First-principles data

Task: estimate the r2SCAN+rVV10 result for a vacuum-separated Hf$_{0.5}$Zr$_{0.5}$O$_2$ (001) slab containing 6 cation planes and constructed from the tetragonal structure (space group P42/nmc) (orientation referred to a 3.6 Å × 3.6 Å × 5.2 Å cell, cation planes alternately Hf and Zr, 2 surface O replaced 1:1 with NH per 26 Å² on each face) (remark: not checked against measurements; it may have no barrier to the lower form; only metastable).
Answer: E$_{surf}$ (mean of both faces, relative to the crystal and free NH3 and H2O at 0 K) 3.12 J m-2, formation energy relative to bulk monoclinic P21/c and gas-phase NH$_3$ and H$_2$O at 0 K 926.2 meV per cation, total-energy change per substitution of NH for O on the bare film, with uptake of NH$_3$ and release of H$_2$O (negative when energetically favoured) 1.133 eV and energy relative to the most stable structure found for this film 17 meV per cation

Q: What does PBEsol on r2SCAN+rVV10 geometries give for an unsupported 2-cation-layer HfO$_2$ ($\bar{1}$11) slab cleaved from the monoclinic P21/c phase (in-plane lattice constants optimized, areas taken before relaxation, unpassivated) (remark: not checked against measurements)?
A: The E$_{surf}$ (mean of both faces) is 1.08 J m-2, the E − E(bulk monoclinic P21/c) is 732.7 meV per cation and the magnitude of the vacuum potential step across the slab is 0.00 eV.

Q: What does r2SCAN on r2SCAN+rVV10 geometries give for a freestanding (111)-oriented nonpolar Pbcn ZrO$_2$ thin film with a thickness of 5 cation layers (H$_2$O adsorbed on both surfaces at 2 per 48 Å² each, indexed to lattice parameters 5.0, 5.6 and 5.2 Å) (remark: the same calculation in r2SCAN+rVV10 missed its lab check; the Pbcn crystal isn't quite a minimum; it may have no barrier to the lower form; only metastable)?
A: The E$_{surf}$ (mean of both faces, relative to the crystal and free H2O at 0 K) is 0.23 J m-2 and the average adsorption energy E$_{ads}$ per H$_2$O molecule, referenced to the clean slab (negative if favourable) is -1.645 eV.